Simulation summary

Within HISS, F interstitial in amorphous In-Ga-Zn-O (In:Ga:Zn = 1:1:2) (site where it relaxes to a fluoride ion in the -1 charge state, F coordinated to two In (2.19, 2.20 Å) and one Zn (2.27 Å), Fermi level at the CBM, referenced to ½F₂) (remark: a learned potential made the glass; not checked against measurements; one site in one model) is found to have a defect formation energy, q = -1 of -3.99 eV.

Ir(acac)3(ads) → Ir(CH₃C(O)CC(CH₃)O)(acac)2(ads) + H(ads) on CO-precovered Ir(211) (5.5 CO/nm²) (1.82 nm² cell, acac: acetylacetonate) was studied in harmonic transition-state theory on optB88-vdW//rev-vdW-DF2 (remark: the same calculation in rev-vdW-DF2 missed its lab check on clean surfaces' barriers; may be too fast, as any rise to the separated fragments isn't counted), where its log10 of the forward rate constant in s⁻¹ at 200 °C equals 8.8, its log10 of the forward rate constant in s⁻¹ at 300 °C equals 9.5 and its log10 of the forward rate constant in s⁻¹ at 400 °C equals 10.1.

Within rev-vdW-DF2, the band of the antisymmetric Mo-O stretch of O bonded to Mo and Rh (one mode per cell) at the reacting site after the step MoO2Cl2 → MoO2Cl* + Cl* on pristine Rh(111) slab (A_cell = 1.0 nm²) (remark: such values missed their lab check in r2SCAN+rVV10; the product may have lower forms) is found to have a harmonic frequency ω of 773 cm-1.

Rh solute in cubic HfN (#225) (rich limits from the elemental reference phases or the onset of spontaneous vacancy formation, neglecting secondary compound phases) was studied in RPBE on r2SCAN geometries (remark: the same calculation in r2SCAN missed its lab check), where its Q (V_Hf mechanism, equilibrium, Hf-rich, from the most stable site) equals 3.56 eV, its equilibrium E_a for N-vacancy-assisted diffusion from the ground-state site, Hf-rich equals 2.96 eV, its equilibrium E_a for Hf-vacancy-assisted diffusion from the ground-state site, N-rich equals 2.61 eV and its Q (V_N mechanism, equilibrium, N-rich, from the most stable site) equals 5.08 eV.

Within DFT (r2SCAN), Zn_Ru in a-Ru₈₀P₂₀ (averaged over sites) (remark: not checked against measurements; a learned potential made the glass; sites were chosen for an easy hop of the host's atom) is found to have an impurity–vacancy binding energy with a neighboring V_Ru (positive values mean attraction) of 0.20 eV and an E_m into a neighbouring V_Ru of 0.39 eV.

Within PBEsol on HSE06 geometries, a W-on-Ga substitution in zinc-blende GaAs (charge +1, spin 1, about Td symmetry, nucleus: Ga with 4 As at 2.45 to 2.49 Å, 4.04 Å from the atom with the most spin, mean of 12 alike) is found to have a Voronoi spin population of the atom of 0.024 electrons.

Within r2SCAN+rVV10, a C atom (bonded to 3 H and C; one of 2 alike) of intact adsorbed Hf(MeCp)2Me(OMe) on amorphous SiO₂ with 4.1 F atoms/nm² (adsorbed at an areal density of 0.69/nm²) (remark: one small patch, and a learned potential made the glass; the surface is metastable, as it has a lower form; partly dissociated, with a bond stretched by over 18%) is found to have a d(C–H) of 1.09 Å, a bonded C–C distance of 1.49 Å and a vertical position with respect to the top non-H surface atom prior to adsorption of 2.1 Å.

The band of the Hf-O stretch of O bonded to Hf and two Zr (mixed with the skeletal bend at Zr bonded to seven O; one mode per cell) at the reacting site before the step HfCl3* → HfCl2* + Cl* (earlier: HfCl4 dissociates at its bond to Cl) on bare monoclinic ZrO2(-111) (1.3 nm² cell) was studied in DFT (PBEsol) (remark: not checked against measurements), where its infrared band strength per cell for out-of-plane polarisation equals 100 km/mol.

A complex of a vacancy on the O sublattice and an Al-on-Y substitution in cubic Y₂O₃ (charge +1, spin 1/2, on the Y site with 6 O at a mean 2.28 Å, about C1 symmetry, nucleus: Al with 4 O at 1.83 to 1.88 Å, part of the defect, 3.72 Å from the atom with the most spin) was studied in r2SCAN on HSE06 geometries (remark: the isotropic part lacks core polarization), where its ²⁷Al isotropic hyperfine coupling constant equals -4.27 MHz and its ²⁷Al dipolar hyperfine coupling b (A_∥ = a_iso + 2b) equals 0.75 MHz.

A surface Cu atom (bonded to H and 9 Cu, and to Si of the adsorbate; 0.1 Å above the adsorbate-free surface's top heavy atom) beside reacted SiH3(OH) (split into H3OSi (on Cu) and H (on Cu)) on bare Cu(111) (coverage 1.14 per nm²) was studied in PBEsol ΔSCF on r2SCAN+rVV10 geometries (remark: its lab check passed, but had no case like this; other products may be lower), where its Cu 2p3/2 binding energy (referenced to the Fermi level, calibrated to one measured line) equals 933.02 eV and its Cu 2p3/2 binding energy shift relative to the substrate peak equals 0.21 eV.

interstitial-type O defect near the boundary of non-crystalline HfO₂ on non-crystalline InGa₃Zn₂O₈ (2.5 Å into amorphous HfO₂ from interface 1, bonded to 2 Hf + 1 O at charge +2 and to 3 Hf + 1 Zn at charge -2) was studied in hybrid DFT (HSE06) (remark: one site in one model; the defect moves or rebonds away from this site; its depth differs with its charge; this method missed its lab check), where its effective correlation energy U (negative for negative-U behavior), charge state +1 equals -0.37 eV.

interstitial C close to the interfaces between SiO₂ and both polar basal faces of 4H-SiC (model 3) (5.4 Å from interface 2 into the 4H-SiC, C-face (0001̄) 4H-SiC in contact with SiO₂, 1×C + 2×Si bonds for Q = +2, 4×Si bonds for Q = -2) was studied in HISS (remark: one site in one model; the same calculation in HSE06 missed its lab check), where its effective correlation energy U (negative for negative-U behavior), charge state +1 equals 0.79 eV and its effective correlation energy U (negative for negative-U behavior), charge state 0 equals 1.44 eV.

F at the Cu/TiN coincidence phase boundary with (111) planes facing each other and Ti-terminated TiN (area per solute 0.66 nm², supercell with 4:3 surface cells, rotation angle 30°, in-plane strains in TiN of -2.4% and -2.4%) was studied in DFT (PBEsol) (remark: the same calculation in r2SCAN missed its lab check; an idealized interface, with no sites tried inside the TiN; the conductor would break within itself first), where its ΔW_sep per solute atom (Rice-Wang), solute on the TiN fracture surface, negative for embrittlement equals -3.29 eV.

The band of the bend of CH bonded to two C and Ru (mixed with the C-C stretch of CH2 bonded to two C; the 4th highest in wavenumber of 7 such; one mode per cell) at the reacting site after the step Ru(chd)(CO)3 → Ru(chd)(CO)2* + CO (chd = 1,3-cyclohexadiene) on β-Si3N4(0001) with 6.0 NH2 and 6.0 NH per nm² (1.5 nm² cell) was studied in r2SCAN+rVV10 (remark: such values missed their lab check in r2SCAN+rVV10; the product may have lower forms), where its harmonic frequency ω equals 1087 cm-1.

Within DFT (r2SCAN), a complex of an Y-on-Al substitution and a F-on-O substitution in corundum (Al₂O₃) (charge +1, atom: O with 3 Al at 1.84 to 1.94 Å and 1 Y at 2.28 Å, 2.3 Å from the defect) is found to have a net Bader charge on O in the ground state of -1.62 e and a Bader charge difference Δq of O (defective minus pristine crystal) of 0.05 e.

the reaction of adsorbed SiH₄ with adsorbed F to form adsorbed SiH₃ and adsorbed HF on the Si-terminated (110) facet of Mo₅Si₃ was studied in rev-vdW-DF2 (remark: this method missed its lab check; only an estimate, as no saddle converged), where its activation barrier with respect to the separately adsorbed reactants equals 1.38 eV.